DFT results

Compound  Case  Theory  Remark  Valence band maximum below the vacuum level [eV]
HfSe2  sheet  RPBE  -  5.59
WMoTe4  free-standing 2D crystal  SCAN  -  4.89
NiClI  free-standing 2D crystal, biaxial in-plane strain ε = +1%  r²SCAN  doubtful  6.33
Ge2SbAlS5  sheet  RPBE  doubtful  4.65
WSe2  free-standing 2D crystal  PBE  -  5.09
SnSe2  free-standing 2D crystal, biaxial in-plane strain ε = +1%  PBEsol+D3(BJ)  -  6.18
In3Se2S  sheet, +1% biaxial strain in its plane  rSCAN  doubtful  6.37
GaTe  free-standing 2D crystal, +3% in-plane uniaxial strain perpendicular to the shortest lattice vector  PW91  -  5.34
AgBr  free-standing 2D crystal  revTPSS  -  6.40
HfSn3Se6S2  sheet  HSE06@PBE  -  6.57
PbPSe3  free-standing 2D crystal  r²SCAN  -  5.93
Hg6Si2O7  free-standing 2D crystal, uniaxial strain of +2.4% parallel to the shortest primitive vector, no Poisson relaxation  LDA  -  5.02
Mo2SSe3  sheet, +2% uniaxial strain in its plane, at right angles to a shortest lattice vector  HSEsol  doubtful  5.80
WMoSe4  free-standing 2D crystal, biaxial in-plane strain ε = +1%  PBEsol  -  5.29
GeSe  free-standing 2D crystal, biaxial in-plane strain ε = -1.5%  r²SCAN  -  4.42
WMoO6  free-standing 2D crystal, uniaxial strain εxx = +1.5%, x ∥ shortest lattice vector  rev-vdW-DF2  doubtful  8.16
Sn3GeSSe7  sheet  PW91  -  6.06
Al2InGaTeSe3  free-standing 2D crystal, biaxial in-plane strain ε = +1%  LDA  doubtful  6.04
Ge4P2BrCl  sheet, +6% uniaxial strain in its plane, at right angles to a shortest lattice vector, other dimensions held  r²SCAN  doubtful  5.58
SnO  free-standing 2D crystal, biaxial in-plane strain ε = -1.6%  PBEsol  -  5.42
ScSbSeSTe  sheet, -1% biaxial strain in its plane  PBE  doubtful  6.04
Hf3S4Se2  free-standing 2D crystal  LDA  -  6.14
GeSSe  free-standing 2D crystal  r²SCAN  doubtful  6.35
Sb2Te3  free-standing 2D crystal, biaxial in-plane strain ε = +1%  HSE06@PBE  -  5.28